Calculated properties

Q: What does PBEsol ΔSCF on r²SCAN+rVV10 geometries give for a C atom (in C2H6N; bonded to 3 H and N; 2.3 Å above the adsorbate-free surface's top heavy atom) of reacted Ti(NMe2)4 (split into C6H18N3Ti (on N and Si) and C2H6N (on Si)) on bare β-Si3N4(0001) (coverage 0.67 per nm²) (remark: its lab check passed, but had no case like this; the surface is metastable, as it has a lower form; other products may be lower)?
A: The BE(C 1s) relative to E$_{vac}$ of the surface prior to adsorption (single-line experimental calibration) is 291.00 eV.

Q: What does r2SCAN give for an O atom (bonded to 1 Ga and 3 Zn; 2.87 Å from the defect) at interstitial H (charge -1; as H on metal; nearest metals Zn at 1.7 Å, Zn at 1.7 Å, Ga at 2.9 Å, Zn at 3.2 Å and Zn at 3.2 Å) in amorphous Ga-Zn oxide (Ga:Zn = 1:5) (remark: not checked against measurements; a learned potential made the glass; usually not the lowest form at this charge; without the cell's charged background, about 0.2 eV higher per unit of positive charge; with the core hole its sign may differ)?
A: The initial-state ΔBE(O 1s) vs. the O mean in the defect-free film is 0.15 eV and the initial-state O 1s core-level binding energy shift relative to the same atom in the defect-free structure is -0.40 eV.